Calculated properties

crystal; space group; system; method; result
tetragonal CdAg2I4(101); No. 121; t_film = 11.3 Å; DFT-HSE06; theoretical smallest direct gap 3.309 eV
tetragonal TiErGe(001); No. 129; t_film = 7.6 Å; DFT-PBEsol; work function 2.89 eV
rhombohedral MnB2GeO6; No. 148; tin-for-boron substitution, 1-in-8 replacement; DFT-r2SCAN; substitution energy 6.92 eV
tetragonal TaTiN; No. 129; -; DFT-PBEsol; density of states within about 0.4 eV of the Fermi level 0.504 states/eV per atom